DFT (PBE) predicts that Li5GaS4 (space group P21/m) has an enthalpy of formation of -1.21 eV atom⁻¹.